Calculated properties

## tetragonal Pt₈Ru (space group I4/mmm, No. 139), Rh dopant on a Pt site (next to 10 Pt and 2 Ru), 1 of 24 replaced
r2SCAN results
a-axis lattice constant: 8.332 angstrom
c-axis lattice parameter: 3.898 angstrom
average distance from the dopant site to its 12 nearest neighbors: 2.751 angstrom
relative change in volume per atom: -0.378 %